First-principles data

Task: estimate the HSE06 result for NaTlS₃ in Cmc2₁, #36.
Answer: calculated band-gap energy 1.7 eV

Task: estimate the r²SCAN result for GaAlAsP in R3m.
Answer: formation energy -0.6 eV per atom

Task: estimate the r²SCAN+U, with HSE06's ε∞ result for LiV₃O₆ in R3, #146.
Answer: highest piezoelectric coupling k² for thickness-longitudinal vibration 3.3 %, maximum longitudinal piezoelectric voltage coefficient 24.5 mV m/N, maximum energy harvesting figure of merit e31,f²/ε 8.1 GPa and maximum thickness-shear mode (TSM) coupling k² 5.5 %

Task: estimate the HSE06 result for Ba₂PbO₃ in P1̄, #2.
Answer: calculated minimum vertical gap between the valence and conduction bands 3.67 eV, volumetric mass density 6.43 g cm⁻³ and signed distance to the hull of all other phases (positive above) 40 meV/atom

Q: What does r²SCAN+rVV10 give for CuNb₂Te₄ in Pm, #6?
A: The bulk elastic modulus is 66 GPa.

Task: estimate the HSE06+D3 result for Al₂(CN₂)₃ in R3̄c, #167.
Answer: calculated band-gap energy 4.2 eV

Q: What does r²SCAN give for Ti₂NbGe₂ in P4/mbm, #127?
A: The volumetric mass density is 6.87 g cm⁻³, the signed distance to the hull of all other phases (positive above) is 19 meV/atom, the cohesive energy is 5.39 eV per atom and the density of states at the Fermi level is 0.47 per eV per atom.

Task: estimate the r²SCAN, with independent particles result for NaMg₉Ag₂ in I4₁/amd, #141.
Answer: Im(ñ) of the film at 365 nm 2.89 and film n at 365 nm 0.56

Task: estimate the r²SCAN+U with the gap of HSE06, with independent particles result for ScV₃O₉ in C2/c, #15.
Answer: Im(ñ) of the film at 193 nm 1.13 and film n at 193 nm 1.68

Q: What does HSE06 give for ilmenite-type MgGeO3 in R-3 (temperature: 300)?
A: The κL along the highest-κL direction (BTE, HSE06, 300 K) is 17.52 W/mK, the average isotopically pure lattice thermal conductivity at 300 K (BTE, HSE06) is 16.77 W/mK, the four-phonon scattering rate normalized to the total rate for heat-carrying phonons at 300 K (BTE at the HSE06 level) is 3.0 %, the MFP below which phonons contribute 50% of κ_lat at 300 K (HSE06, BTE) is 62.6 nm, the a-axis lattice thermal conductivity at 300 K (BTE, HSE06) is 17.52 W/mK and the HSE06-BTE κl ∥ b at 300 K is 17.52 W/mK.

Q: What does RPBE give for TiNi4P2 in P42/mnm (compare: elements)?
A: The volume V from the Hammer–Hansen–Nørskov functional (RPBE) is 12.12 A^3/atom, the formation energy computed using the RPBE functional is -0.656 eV per atom and the RPBE max. site moment is 0.00 μ_B.

Task: estimate the HSE06 result for BaSbTe₃ in P2₁2₁2₁, #19.
Answer: calculated band-gap energy 0.7 eV

Q: What does HSE06 give for chrysoberyl (beryllium aluminate)?
A: The calculated minimum vertical gap between the valence and conduction bands is 8.33 eV.
When it is measured, the band gap is 9.0 eV (approximate value).

Task: estimate the r²SCAN, quasi-harmonic to first order result for CaZn₂O₃ in Cmc2₁, #36.
Answer: r²SCAN linear thermal expansion coefficient αc at 300 K 15.4 ×10⁻⁶ K⁻¹

Task: estimate the r²SCAN+rVV10 result for GdZnSi3 in I4mm.
Answer: atomic volume 18 A^3/atom

Task: estimate the HSE06 result for K₆MgTe₄ in P6₃mc, #186.
Answer: calculated band-gap energy 2.7 eV

Q: What does r²SCAN with the coupling to phonons give for Dy2Pd2Ga in Immm?
A: The electronic heat capacity coefficient γel (r2SCAN functional) is 9.37 mJ/(mol K²).

Q: What does r²SCAN+rVV10 give for patronite VS4 in C2/c?
A: The cutoff MFP giving half of the total lattice thermal conductivity at 300 K by the BTE with the r2SCAN meta-GGA is 36.9 nm and the four-phonon scattering fraction for heat-carrying modes at 300 K from the Boltzmann transport equation with r2SCAN is 11.0 %.

Q: What does r²SCAN give for ErCoRu in Imma, #74?
A: The atomic volume is 16 A^3/atom.

Task: estimate the HSE06 result for PbZrO₄ in I4₁/a, #88.
Answer: calculated minimum vertical gap between the valence and conduction bands 2.94 eV

Task: estimate the r²SCAN result for Ba3CdNb2O9 in P-3m1.
Answer: volumetric mass density 6.49 g cm⁻³, signed distance to the hull of all other phases (positive above) -40 meV/atom and cohesive energy 6.01 eV per atom

Q: What does r²SCAN give for Cd₂Sn₂AsP₃ in C2, #5?
A: The formation energy is -0.2 eV per atom.

Task: estimate the r²SCAN+rVV10 result for Ba₂TeO₅ in Pnma, #62.
Answer: atomic volume 15 A^3/atom

Q: What does HSE06 give for ScAl3N4 in Amm2?
A: The atomic volume is 11 A^3/atom.

Q: What does r²SCAN+U give for LiFeMoO₄Cl in P2₁/m, #11?
A: The calculated band-gap energy is 2.4 eV.

Q: What does r²SCAN give for PrAuCd in P6̄2m, #189 (remark: 4f moments left out)?
A: The net magnetization is 0.0 μB per atom.

Q: What does HSE06 give for Ca₆Al₂O in C2/m, #12?
A: The MFP below which phonons contribute 50% of κ_lat at 300 K (HSE06, BTE) is 6.5 nm and the four-phonon scattering rate normalized to the total rate for heat-carrying phonons at 300 K (BTE at the HSE06 level) is 14.3 %.

Task: estimate the r²SCAN+D4 result for TiAsTe in Immm.
Answer: volumetric mass density 6.91 g cm⁻³, signed distance to the hull of all other phases (positive above) -7 meV/atom and density of states at the Fermi level 0.11 per eV per atom

Q: What does r²SCAN+D4 with independent particles and HSE06's gap, at long wavelengths give for ScSbTe3 in Pnma?
A: The independent-particle birefringence Δn in the long-wavelength limit is 0.181 and the static refractive index in the independent-particle approximation is 3.56.

Task: estimate the r²SCAN result for kravtsovite (PdAg₂S).
Answer: rigidity modulus 15 GPa and E 43 GPa

Task: estimate the Boltzmann equation in r²SCAN result for ZnTe in F-43m.
Answer: r2SCAN BTE coherent share of κ_lat at 300 K 0.66 %, lattice thermal conductivity anisotropy ratio κ_max/κ_min at 300 K (BTE, r2SCAN) 1.00, lattice thermal conductivity along the least conductive direction at 300 K (BTE, r2SCAN) 19.07 W/mK, mean relative spectral width of the phonon modes at 300 K from Boltzmann transport theory at the r²SCAN level 1.01 % and lattice thermal conductivity (κxx + κyy + κzz)/3 at 300 K in r2SCAN 19.1 W/mK
In experiments on it, the thermal conductivity is 0.18 W/(cm K) (cubic, 300 K).

Task: estimate the r²SCAN result for the (201̄) Ca₃RhGa₃ surface in C2/m, #12.
Answer: work function Φ 2.6 eV